First-principles data

* N_O in a-InGaZnO₄ (cooling rate 270 K/ps), nearest neighbors of the original O atom: Ga (1.90 Å), Zn (1.98 Å), Zn (2.05 Å), In (2.19 Å): HISS (remark: a learned potential made the glass; not checked against measurements, and a related check on crystals missed; a single hole may be bound too weakly; one site in one model) effective U of the defect 0.08 eV